a-Nb2O5, reaction Nb-O + H2 → Nb-H + H-O of one molecule with one Nb-O bond, at one typical 2 Å bond of the attacked NbO6 unit, leaving O shared by 2 Nb with a bond angle of 163°, product-state values
functional: r²SCAN+rVV10
remark: a learned potential made the glass; other bonds change too; reducing the cations instead may be far more favourable; the attacked bond doesn't fully break
internuclear distance r between the attacked niobium and the leaving oxygen: 2.23 Å
distance between the attacked Nb and the attacking H of the molecule: 1.90 Å
interatomic distance between the reacting molecule's attacking H and the migrating H: 3.33 Å
d(O_leaving–H_transferred): 0.98 Å